| compound | case | functional | remark | electromechanical coupling kt² [%] |
|---|---|---|---|---|
| wurtzite GaN doped with 41.7% Er on the cation sites | zero stress, one Ga28Er20N48 special quasirandom structure (SQS) | r2SCAN meta-GGA | not checked against measurements | 12.3 |
| wurtzite GaN doped with 16.7% La on the cation sites | (0001) film, εxx = εyy = +1%, single SQS cell (Ga40La8N48) | r²SCAN+rVV10 | not checked against measurements | 2.9 |
| wurtzite AlN with Ca on 16.7% of the cation sites and Si on 16.7% of the cation sites | (0001) film at -3% biaxial strain, one quasi-random Al32Ca8Si8N48 cell | DFT (PBEsol) | the same calculation in r2SCAN+rVV10 missed its lab check; functionals disagree widely | 1.2 |
| wurtzite Al0.67Sc0.33N doped with 4.17% In on the cation sites | zero stress, one Al30Sc16In2N48 special quasirandom structure (SQS) | DFT (PBEsol) | the same calculation in r2SCAN+rVV10 missed its lab check | 23.0 |
| cation-deficient wurtzite Al0.67Sc0.33N with 2.08% of cation sites vacant to compensate Hf on 6.25% of cation sites | zero stress, one Al28Sc16Hf3N48 special quasirandom structure (SQS) | DFT (PBEsol) | the same calculation in r2SCAN+rVV10 missed its lab check | 28.0 |
| Ca-Ge co-doped wurtzite AlN with 4.17% Ca and 4.17% Ge on the cation sites | zero stress, one Al44Ca2Ge2N48 special quasirandom structure (SQS) | DFT (PBEsol) | the same calculation in r2SCAN+rVV10 missed its lab check | 7.4 |
| wurtzite Al0.75Sc0.25N with B on 12.5% of the cation sites | stress-free, one quasi-random Al30Sc12B6N48 cell | r²SCAN+rVV10 | this method missed its lab check | 21.3 |
| w-AlN:(Ti,C) with Ti substituting 2.08% of cations and C substituting 2.08% of anions | zero stress, one Al47TiCN47 special quasirandom structure (SQS) | HSE06 hybrid DFT | the same calculation in r2SCAN+rVV10 missed its lab check | 7.1 |
| cation-deficient wurtzite Al0.75Sc0.25N with 2.08% of cation sites vacant to compensate Zr on 6.25% of cation sites | zero stress, one Al32Sc12Zr3N48 special quasirandom structure (SQS) | DFT (PBEsol) | the same calculation in r2SCAN+rVV10 missed its lab check | 23.3 |
| Zn-Ti co-doped wurtzite AlN with 16.7% Zn and 16.7% Ti on the cation sites | (0001) film, εxx = εyy = -3%, single SQS cell (Al32Zn8Ti8N48) | r2SCAN meta-GGA | the same calculation in r2SCAN+rVV10 missed its lab check | 1.7 |
| w-Al0.67Sc0.33N:(Mg,O) with Mg substituting 8.33% of cations and O substituting 8.33% of anions | zero stress, one Al28Sc16Mg4N44O4 special quasirandom structure (SQS) | HSE06 hybrid DFT | the same calculation in r2SCAN+rVV10 missed its lab check | 27.9 |
| B-doped wurtzite AlN with B on 16.7% of cation sites, filling adjacent (0001) planes one after another | relaxed lattice, Al40B8N48 simulation cell | r2SCAN meta-GGA | the same calculation in r2SCAN+rVV10 missed its lab check | 6.8 |
| Mg-Ta co-doped wurtzite AlN with 25% Mg and 12.5% Ta on the cation sites | (0001) film, εxx = εyy = +2%, single SQS cell (Al30Mg12Ta6N48) | r²SCAN+rVV10 | this method missed its lab check | 29.7 |
| wurtzite Al0.67Sc0.33N doped with 16.7% Gd on the cation sites | zero stress, one Al24Sc16Gd8N48 special quasirandom structure (SQS) | DFT (PBEsol) | the same calculation in r2SCAN+rVV10 missed its lab check | 26.5 |
| wurtzite AlN with Ca on 25% of the cation sites and Ta on 12.5% of the cation sites | stress-free, one quasi-random Al30Ca12Ta6N48 cell | DFT-LDA | the same calculation in r2SCAN+rVV10 missed its lab check | 22.4 |
| Ca-Hf co-doped wurtzite AlN with 8.33% Ca and 8.33% Hf on the cation sites | zero stress, one Al40Ca4Hf4N48 special quasirandom structure (SQS) | r²SCAN+rVV10 | this method missed its lab check | 9.6 |